IrCl(CO)$_{3}$–purge–SiCl$_{4}$–purge–H$_{2}$–purge sequence for thermal ALD of IrSi on the Si-terminated IrSi(011) substrate (lattice constants b < a < c), doses: 10 Pa for 2 s then 100 Pa for 10 s then 100 Pa for 10 s, with 5 s purges / a mean-field microkinetic model on RPBE//rev-vdW-DF2 (worse than guessing on published processes) (remark: this model missed its lab check; growth from the precursor alone may be false; the model has no sink for the precursor's carbon, so any that stays limits growth; some by-products' volatility is assumed; saturation is unsure, as dense layers rebuild the surface; no growth of IrSi; that may be false, as this functional puts deposition too far uphill; not yet steady) / net per-cycle Ir growth at 100 °C 0.00 atoms/nm² / net per-cycle Si growth at 100 °C 0.00 atoms/nm²
ABC-type thermal ALD of Ir on Ir(211) (A = IrCp(CO)2, B = O$_{3}$, C = H$_{2}$), doses: 10 Pa for 2 s then 100 Pa for 10 s then 100 Pa for 10 s, with 5 s purges / a mean-field microkinetic model on RPBE//rev-vdW-DF2 (worse than guessing on published processes) (remark: this model missed its lab check; every site acts as a step edge in the model; the precursor already loosens a ligand as it lands; the model has no sink for the precursor's carbon, so any that stays limits growth; etching, with solid C favoured; that may be false, as this functional puts deposition too far uphill; etching may be this functional's error) / net per-cycle Ir growth at 100 °C -6.6e+06 atoms/nm²